| compound | system | method | remark | χ (bulk CBM, two-surface average) [eV] |
|---|---|---|---|---|
| slab model of the monoclinic ZrO$_2$ ($\bar{1}$11) surface (P21/c, free-standing, 3 cation layers) | in-plane lattice relaxed, with areas as cut, bare | HSE06 on r2SCAN+rVV10 geometries | not checked against measurements; the k-mesh can miss a band edge | 2.63 |